DFT results

| compound | symmetry | system | theory | remark | result |
|---|---|---|---|---|---|
| clean copper (111) surface | - | HfCl4 adsorbed on a full inhibitor layer of diethyl sulfide (bound by Et2S → C4H9S* + ½ H2; 2.7 per nm²), slab cell with a surface area of 1.48 nm² | transition-state theory on rev-vdW-DF2//r²SCAN+rVV10 | not checked against measurements; the inhibitors move aside, over an unknown barrier; with estimated vibrations | activation energy of non-dissociative desorption at 250 °C (Arrhenius) 0.64 eV; log10(k_des/s⁻¹) for molecular desorption at 150 °C 9.2; log10(k_des/s⁻¹) for molecular desorption at 250 °C 10.7; log10(k_des/s⁻¹) for molecular desorption at 350 °C 11.7 |
| self-trapped holes (a peroxide at charge +2) in amorphous In-Ga-Zn oxide (In:Ga:Zn = 2:3:1) | - | mean over sites at the top of the valence band, Fermi level at the conduction band minimum, against the perfect film | DD-PBE0 | a learned potential made the glass; not checked against measurements, and a related check on crystals missed | formation energy at charge +2 4.58 eV |
| AlN(0001) with 0.75 ML NH2 and 0.25 ML NH3 on the top-layer Al sites | - | etch step *Al + *NH2 + HF(g) → *Al-F + NH3(g) (HF turning NH2 into NH3), 1.00 nm² slab model | HSE06-D3(BJ)//r²SCAN+rVV10 | not checked against measurements; a higher saddle may lie on the way; the polar slab has an unscreened field; the saddle covers only a later part of the step | activation energy relative to the start of the reaction path 1.62 eV; transition-state energy relative to the separated reactants 0.79 eV |
| wurtzite GaN | P63mc | F on N's site next to F on N's site, in its lowest form at each charge | DFT-r2SCAN | the pair may not be bound; not checked against measurements | relaxation volume in charge state +4 with the Fermi level at the valence band maximum 16.7 Å³; relaxation volume in charge state +4 with the Fermi level at the conduction band minimum 39.6 Å³; ∂E^f/∂ε_biax, (001) plane, tensile ε > 0, q = +4, EF = VBM -457 meV/%; rate of change of the formation energy with uniaxial-stress tensile strain along [100], q = +4, Fermi energy at the valence band edge, lowest value over orientations -165 meV/%; strain coefficient of the formation energy (tension positive) for uniaxial loading along [100] with free lateral relaxation, most positive over orientations, charge +4, Fermi level at EV -149 meV/% |
| amorphous ZrF4 | - | reaction ZrCl3* + F* → Zr vacancy + ZrFCl3(g) at a top Zr atom (originally bonded to 6 F), 1.39 nm² cell | rev-vdW-DF2//r²SCAN+rVV10 | not checked against measurements; a state may be metastable; one site of one small amorphous model | etch product desorption energy 1.44 eV |
| O on S's site in free-standing monolayer 1T-HfS2 | - | - | r²SCAN+rVV10 | a lower bound, as the guest's own compounds aren't counted; not checked against measurements | ΔEf, neutral charge state, Hf-rich, O supplied by O2 gas -5.15 eV; ΔEf, neutral charge state, S-rich, O supplied by O2 gas -2.54 eV |
| Rh | Fm-3m | Pd on Rh's site next to a vacancy of Rh, in the lowest form on its migration path | DFT-r2SCAN | a rival form or path lies close; the same calculation in PBEsol missed its lab check | relaxation volume -3.8 Å³ |
| single interstitial Rh atom in a-SiO2 | - | ground-state site in each structural model, averaged over models | HSE06 on r²SCAN geometries | not checked against measurements; a learned potential made the glass; inside a band | (3+/2+) thermodynamic transition level above the valence band edge -0.51 eV |
| reaction Ir(MeCp)* + O* → Ir(cyclo[C(CH2)CHCHCHCH])* + OH* on Ir(111) | - | - | rev-vdW-DF2 | this method missed its lab check; the barrier may be too low, as DFT didn't follow the whole path | activation energy relative to the separately adsorbed reactants 1.27 eV |
| an isolated pair of neutral Sn and Te atoms | - | lowest electronic state found, head-on collision, by centre-of-mass energy | scalar-relativistic PBE0 | not checked against measurements | closest-approach distance at 1000 eV 0.736 Å; closest-approach distance at 3000 eV 0.530 Å |
| Ga/P co-substituted anatase TiO2 with 1 Ga and 1 P on the Ti sublattice per 8 f.u. | - | most stable arrangement identified, P1 cell fully relaxed at 0 GPa | DD-PBE0 on r²SCAN+rVV10 geometries | not checked against measurements | theoretical electronic band gap 3.75 eV |
| rutile-type TiO2 with 1 Be and 1 W substituted on the Ti sublattice per 8-formula-unit cell | - | energetically most favorable arrangement found, no external stress, P1 space group, axes of the rutile parent cell with a ≤ b, single-domain fixed-cell response at 0 K | r²SCAN+rVV10 with PBEsol's Born charges and ε∞ | this method missed its lab check; the rutile cell is partly reconstructed; the cell is polar, so this may be a frozen ferroelectric's response; undoped rutile TiO2 comes out much too soft | dielectric constant along b between fields of ±1 MV/cm 64.1; polarization change ΔP along b under a field of 1 MV/cm applied in the stiffer sense 5.57 μC cm⁻²; stored energy density at 1 MV/cm along the b axis for the stiffer field polarity 2.78 J/cm³; induced dipole moment per unit volume at 1 MV/cm along the dielectrically softer sense of b 5.60 μC cm⁻²; energy storage density at 1 MV/cm along b, in the softer direction 2.80 J/cm³ |